{"formula": "hydroxylated α-Al2O3(0001), with 15.3 bridging OH per nm²", "case": "C atom (bonded to 3 F and C) of intact adsorbed CF3COOH, coverage 0.73 per nm²", "xc": "r2SCAN ΔSCF on r2SCAN+rVV10 geometries", "remark": "not checked against measurements; partly dissociated, with a bond stretched by over 18%", "C 1s XPS chemical shift referenced to the C atom bonded to C and 3 F in the free CF3COOH molecule [eV]": -2.25, "initial-state contribution to the C 1s core-level shift relative to C bonded to 3 F and C in gas-phase CF3COOH [eV]": -1.41, "C 1s final-state shift vs. C with 3 F and one C as nearest neighbors in CF3COOH vapor [eV]": -0.84}
{"formula": "clean (110) surface of RuAl", "case": "C atom (bonded to 2 H, C and Ga, and to Ru of the surface) of intact adsorbed GaEt3, surface coverage 1.00 nm⁻²", "xc": "r2SCAN ΔSCF on r2SCAN+rVV10 geometries", "remark": "not checked against measurements; partly dissociated, with a bond stretched by over 18%; at best metastable, as a reacted form is lower", "core-level C 1s binding-energy shift (relative to C bonded to 2 H, C and Ga in gaseous GaEt3, after adding the adsorbate-free surface's work function) [eV]": -1.19, "initial-state part of the C 1s shift (relative to C bonded to 2 H, C and Ga in gaseous GaEt3, after adding the adsorbate-free surface's work function) [eV]": 1.32, "final-state (screening) part of the C 1s shift (relative to C bonded to 2 H, C and Ga in gaseous GaEt3, after adding the adsorbate-free surface's work function) [eV]": -2.51}
{"formula": "amorphous SiO2 with a surface OH density of 4.1 nm⁻²", "case": "C atom (bonded to 3 H and C; C-C 1.52 Å; one of 2 alike) of intact adsorbed Hf(NEtMe)4, surface coverage 0.69 nm⁻²", "xc": "r2SCAN ΔSCF on r2SCAN+rVV10 geometries", "remark": "not checked against measurements; one small patch, and a learned potential made the glass; the surface is metastable, as it has a lower form; at best metastable, as a reacted form is lower", "C 1s photoelectron peak shift on the binding-energy scale, taking C bonded to 3 H and one C in vapor-phase TEMAH as zero [eV]": -0.30, "initial-state part of the C 1s shift (relative to C bonded to 3 H and C in gaseous Hf(NEtMe)4) [eV]": 0.54, "final-state (screening) part of the C 1s shift (relative to C bonded to 3 H and C in gaseous Hf(NEtMe)4) [eV]": -0.84}
{"formula": "4H-SiC with SiO2 films on its polar faces (model 4)", "case": "C atom (bonded to 1 C at 1.64 Å and 3 Si at 1.90 to 1.93 Å; 2.6 Å from the defect's centre; 1.3 Å into the 4H-SiC from the interface at the Si face (0001) of 4H-SiC) at a regular C-C bond with added H (charge +1; 0.2 Å into the 4H-SiC from the interface at the Si face (0001) of 4H-SiC) in a stack", "xc": "PBEsol ΔSCF on HSE06 geometries", "remark": "atoms' shifts narrowly missed their lab check; one small model of the interface; the passivant doesn't stay bonded at the defect", "C 1s core-level shift (CLS) referenced to the average binding energy inside the 4H-SiC with the defect absent [eV]": 0.98, "initial-state component of the C 1s binding-energy shift, referenced to the average peak position inside pristine 4H-SiC [eV]": 0.87, "core-hole screening component of the carbon 1s XPS shift from the mean peak position inside the 4H-SiC without the defect [eV]": 0.11}
{"formula": "Ir(111), with a quarter layer of O in fcc hollows (2×2)", "case": "C atom (bonded to 3 H and N; one of 6 alike) of intact adsorbed SiH(NMe2)3, coverage 0.98 per nm²", "xc": "PBEsol ΔSCF on r2SCAN+rVV10 geometries", "remark": "not checked against measurements; at best metastable, as a reacted form is lower", "shift in carbon 1s binding energy from that of carbon bonded to 3 H and N in tris(dimethylamino)silane vapour, on adding the work function of the surface without the adsorbate [eV]": -0.21}
{"formula": "amorphous InGaZnO4 with a surface OH density of 6.9 nm⁻²", "case": "C atom (bonded to 3 H and C; one of 3 alike) of intact adsorbed InEt3, surface coverage 0.86 nm⁻²", "xc": "PBEsol ΔSCF on r2SCAN+rVV10 geometries", "remark": "not checked against measurements; one small patch, and a learned potential made the glass; the surface is metastable, as it has a lower form", "core-level C 1s binding-energy shift (relative to C bonded to 3 H and C in gaseous InEt3) [eV]": -1.12}
{"formula": "Si(100)(2×1) with 0.5 ML OH and 0.5 ML H paired on each dimer, with OH confined to one side of the row", "case": "C atom (in C7H6O; bonded to H, O and C, and to Si of the surface) of reacted benzaldehyde (inserted into a surface Si-Si bond), surface coverage 0.85 nm⁻²", "xc": "r2SCAN ΔSCF on r2SCAN+rVV10 geometries", "remark": "not checked against measurements; other products may be lower", "core-level C 1s binding-energy shift (relative to C bonded to H, O and C in gaseous benzaldehyde) [eV]": -2.86, "initial-state part of the C 1s shift (relative to C bonded to H, O and C in gaseous benzaldehyde) [eV]": -0.56, "final-state (screening) part of the C 1s shift (relative to C bonded to H, O and C in gaseous benzaldehyde) [eV]": -2.30}
{"formula": "Ru(0001), with a quarter layer of O in hcp hollows (2×2)", "case": "C atom (bonded to 3 C and Ru; one of 2 alike) of intact adsorbed Ru(EtCp)2, coverage 0.99 per nm²", "xc": "r2SCAN ΔSCF on r2SCAN+rVV10 geometries", "remark": "not checked against measurements; the hole is probably overscreened in this small cell", "core-level C 1s binding-energy shift (relative to C bonded to 3 C and Ru in gaseous Ru(EtCp)2, after adding the adsorbate-free surface's work function) [eV]": 0.00, "final-state (screening) part of the C 1s shift (relative to C bonded to 3 C and Ru in gaseous Ru(EtCp)2, after adding the adsorbate-free surface's work function) [eV]": -1.40}